| compound | symmetry | case | theory | result |
|---|---|---|---|---|
| α-As2Te3 | C2/m | - | LDA | lowest zone-center optical phonon frequency (negative if imaginary) 47.05 cm⁻¹ |
| CdSrMgMoO6 | F-43m | - | HSE06 | formation energy from the elements -2.10 eV per atom |
| ordered In₀.₇₅Al₀.₂₅Bi | P4̄3m | - | PET-OMat-S+D3(BJ) (machine-learned potential) | VRH shear modulus G 14.50 GPa; modulus of elasticity (Hill average) 38.27 GPa; elastic stiffness constant C11 46.56 GPa; elastic stiffness constant C12 29.76 GPa; elastic stiffness constant C44 20.89 GPa; Poisson's ratio from the Hill-averaged bulk and shear moduli 0.320 |
| HfPtZn2 | F-43m | - | r²SCAN | formation energy from the elements -0.61 eV per atom |
| HgTi | Pmma | in the TiAu lattice | HSE06 | lowest zone-center optical phonon frequency (negative if imaginary) 71.53 cm⁻¹ |
| Lu2O2Te | P-3m1 | +1% biaxial strain in the (10-10) plane, other dimensions held | PBEsol | lowest zone-center optical phonon frequency (negative if imaginary) 95.62 cm⁻¹ |
| AlGaPdRu | Pmmm | - | TPSS | volume 13.8 A^3/atom |
| Sc2IrZn | Fm-3m | - | PET-OMat-S (machine-learned potential) | formation energy from the elements -0.73 eV per atom |